DFT results

HfTaSe in P4/nmm
functional: r2SCAN+rVV10
formation energy: -0.87 eV per atom

Ni3Zn3Ga in R-3m
functional: r2SCAN
formation energy: -0.25 eV per atom

BaMgRhAl2 in P4/mmm
functional: r2SCAN
formation energy: -0.51 eV per atom

C3H5Cl3MnN2 in C2/c
functional: r2SCAN+rVV10
formation energy: -0.52 eV per atom

Ti2Mn4Ga3 in C2/m
functional: r2SCAN
formation energy: -0.28 eV per atom

Cs3PaTe8 in I-42m
functional: r2SCAN+rVV10
formation energy: -0.87 eV per atom

K2RhO3 in P63/mcm
functional: r2SCAN
formation energy: -1.29 eV per atom

K2RhNp3O12 in P1
functional: r2SCAN+U
formation energy: -2.43 eV per atom

CaAuScS3 in Cmcm
functional: r2SCAN
formation energy: -1.64 eV per atom

Ti2Co3Si2 in R3m
functional: r2SCAN
formation energy: -0.67 eV per atom

C12H20Si2 in C2221
functional: r2SCAN+rVV10
formation energy: -0.03 eV per atom

HfZrSnN in P-6m2
functional: r2SCAN
formation energy: -1.16 eV per atom

Pd4SnSe8 in F-43m
functional: r2SCAN
formation energy: -0.27 eV per atom

LaY2Bi3 in P-3m1
functional: r2SCAN+rVV10
formation energy: -1.19 eV per atom

NaCeSe4 in P4/nbm
functional: r2SCAN+rVV10
formation energy: -1.29 eV per atom

BaMgAgSb2 in I-4m2
functional: r2SCAN+rVV10
formation energy: -0.70 eV per atom